DFT results

Formula	System	Theory	Remark	Result
metathesis reaction RhH(CO)4 + In(CH3)3 → Rh(CH3)(CO)4 + InH(CH3)2 in the gas phase	-	ωB97X-D3(BJ)	-	reaction entropy at 298 K and 1 bar -16.3 J/(mol K); zero-point contribution to the reaction enthalpy 0.3 kJ/mol
gas-phase reaction SiCl3(CH2CH2CH3) + Si(CH3)(OSiH3)3 → SiCl2(CH3)(CH2CH2CH3) + SiCl(OSiH3)3	second reactant: a molecular model of a methyl; surface modeled: a low-k organosilicate	ωB97X-D3(BJ)	-	reaction entropy at 298 K and 1 bar 16.0 J/(mol K)
protonolysis reaction Sc(CH3O)Br2(g) + CH3OH(g) → Sc(CH3O)2Br(g) + HBr(g)	-	ωB97X-D3(BJ)	-	reaction entropy at 298 K and 1 bar -8.4 J/(mol K); zero-point contribution to the reaction enthalpy -12.6 kJ/mol
abstraction reaction Ni(TMEDA)Cl2 + F -> Ni(CH3N(CH2)CH2CH2N(CH3)CH3)Cl2 + HF (gas phase)	tmeda: tetramethylethylenediamine	ωB97X-D3(BJ)	spin-contaminated	reaction entropy at 298 K and 1 bar 15.5 J/(mol K); zero-point contribution to the reaction enthalpy -8.6 kJ/mol
metathesis reaction GaH2(C2H5) + AlH3 → GaH3 + AlH2(C2H5) in the gas phase	-	ωB97X-D3(BJ)	-	reaction entropy at 298 K and 1 bar 2.2 J/(mol K); zero-point contribution to the reaction enthalpy 0.1 kJ/mol
metathesis reaction RuF5 + AlI3 → RuF4I + AlFI2 in the gas phase	-	ωB97X-D3(BJ)	-	reaction entropy at 298 K and 1 bar 11.7 J/(mol K); zero-point contribution to the reaction enthalpy -0.5 kJ/mol
protonolysis reaction SiH(CH3)(NH2)2(g) + NH3(g) → SiH(NH2)3(g) + CH4(g)	-	ωB97X-D3(BJ)	-	reaction entropy at 298 K and 1 bar -21.1 J/(mol K); zero-point contribution to the reaction enthalpy 1.6 kJ/mol
abstraction reaction Hf(CH3O)4 + O → Hf(CH3O)3(HCHO) + OH in the gas phase	-	ωB97X-D3(BJ)	-	reaction entropy at 298 K and 1 bar 60.0 J/(mol K); zero-point contribution to the reaction enthalpy -16.4 kJ/mol
gas-phase ligand exchange via proton transfer Co(CH2CHCH2)(CO)3 + (CH3)2NNH2 → Co(CH3N(CH3)NH)(CO)3 + CH3CHCH2	-	ωB97X-D3(BJ)	-	reaction entropy at 298 K and 1 bar 7.9 J/(mol K); zero-point contribution to the reaction enthalpy -3.4 kJ/mol
protonolysis reaction SiF(OCH3)3(g) + HF(g) → SiF2(OCH3)2(g) + CH3OH(g)	-	ωB97X-D3(BJ)	-	reaction entropy at 298 K and 1 bar 30.7 J/(mol K); zero-point contribution to the reaction enthalpy 5.6 kJ/mol
the gas-phase oxidative addition Ir(acac) + CH4 → IrH(acac)(CH3)	acac: acetylacetonate	ωB97X-D3(BJ)	-	reaction entropy at 298 K and 1 bar -131.2 J/(mol K); zero-point contribution to the reaction enthalpy -1.1 kJ/mol
gas-phase ligand exchange AlH(CH3)2 + Al(N(CH3)2)3 → Al(N(CH3)2)(CH3)2 + AlH(N(CH3)2)2	-	ωB97X-D3(BJ)	-	reaction entropy at 298 K and 1 bar 7.7 J/(mol K); zero-point contribution to the reaction enthalpy 2.7 kJ/mol